formula  space group  case  theory  mixing energy [meV per atom]  symmetric Margules parameter W [eV per shared site]  mass per unit volume [g/cm³]  excess volume relative to Vegard's law [%]
CdSiAs1.5P0.5  I-42d  random alloy  r²SCAN  3.9  0.042  4.80  -0.1